Simulation summary

Calculations on Mg4ScZn5 (1 0 1) (space group P4/mmm) (12.8 Å thick film) with r2SCAN yield a surface energy of 1.15 J/m².
Calculations on SrCoRuGe2 (1 0 0) (space group I-4m2) (6.2 Å thick film) with PBEsol yield a surface energy of 1.63 J/m².
With HSE06, we obtain for CsPb2F5 (1 0 0) (space group I4/mmm) (4.7 Å thick film) (remark: doubtful: the cells may differ in a second way, such as a distortion that only some of them made, so their differences needn't come from the stated change) a surface energy of 0.08 J/m².
With AM05, we obtain for the (010) surface of InAlN2 (space group Pna21) (16.6 Å film) (remark: doubtful: it includes the strain energy of another functional's geometry) a surface energy of 1.89 J/m².
Calculations on the (100) surface of Sc5GeSe5 (space group C2/m) (5.7 Å film) with r2SCAN yield a surface energy of 1.38 J/m².
With MS-B86bl, we obtain for the (100) surface of SrPd2Sb2 (space group P4/nmm) (6.9 Å film) (remark: doubtful: it includes the strain energy of another functional's geometry) a surface energy of 0.74 J/m².
Calculations on the (110) surface of Hg2SSe (space group I-42d) (10.6 Å film) with LDA (remark: doubtful: it includes the strain energy of another functional's geometry) yield a surface energy of 0.33 J/m².
With HSE06, we obtain for the (110) surface of zinc-blende BePo (space group F-43m) (10.3 Å film) a surface energy of 0.34 J/m².
Calculations on L12 Mn3Sb (1 1 1) (space group Pm-3m) (4.3 Å thick film) with PBEsol yield a surface energy of 1.71 J/m².
With HISS, we obtain for V2W5 (0 0 1) (space group C2/m) (20.6 Å thick film) (remark: doubtful: it includes the strain energy of another functional's geometry) a surface energy of 4.36 J/m².
With PET-OMat-S (machine-learned potential), we obtain for PtAu (1 1 0) (space group P4/nmm) (7.9 Å thick film) a surface energy of 1.38 J/m².
With HSE06, we obtain for Ca2MgO3 (0 0 1) (space group Immm) (19.5 Å thick film) a surface energy of 1.51 J/m².
With HSE06, we obtain for V4W5 (0 1 0) (space group C2/m) (8.6 Å thick film) (remark: doubtful: it includes the strain energy of another functional's geometry) a surface energy of 3.36 J/m².
Calculations on the (001) surface of AgInBi (space group Immm) (17.6 Å film) with r2SCAN+SOC (remark: doubtful: it includes the strain energy of another functional's geometry) yield a surface energy of 0.52 J/m².
Calculations on the (100) surface of VRh (space group Cmmm) (14.4 Å film) with BEEF-vdW (remark: doubtful: it includes the strain energy of another functional's geometry) yield a surface energy of 2.81 J/m².
With PBEsol, we obtain for the (110) surface of Sc5FeZn4 (space group P4/mmm) (9.1 Å film) a surface energy of 1.53 J/m².
Calculations on the (010) surface of IrPdSi2 (space group Pmc21) (12.1 Å film) with HSEsol (remark: doubtful: it includes the strain energy of another functional's geometry) yield a surface energy of 2.16 J/m².
Calculations on a (0 1 0)-oriented surface of Al2O3 (alumina) (space group C2/c) (5.7 Å thick film) with LDA yield a surface energy of 1.87 J/m². When Al2O3 (phase not stated) is measured, the mean surface energy is 0.905 J/m² (face).
With r2SCAN, we obtain for HfPdZn4 (1 1 0) (space group P4/mmm) (10.6 Å thick film) a surface energy of 1.35 J/m².
Calculations on Ti6Bi2P (10-10) (space group P-62m) (12.5 Å thick film) with HSEsol+SOC (remark: doubtful: it includes the strain energy of another functional's geometry) yield a surface energy of 1.33 J/m².
With PBEsol, we obtain for a (1 0 0)-oriented surface of Pr2O2Te (praseodymium oxytelluride) (space group I4/mmm) (5.9 Å thick film) a surface energy of 1.14 J/m².
With GAM, we obtain for Ta4W (1 0 0) (space group I4/m) (10.9 Å thick film) a surface energy of 3.69 J/m².
Calculations on TiFeCuAl (1 1 0) (space group F-43m) (8.3 Å thick film) with rMS-RPBEl (remark: doubtful: it includes the strain energy of another functional's geometry) yield a surface energy of 1.82 J/m².
With r2SCAN+rVV10, we obtain for SrNiAl2 (11-20) (space group R3m) (10.5 Å thick film) a surface energy of 1.16 J/m².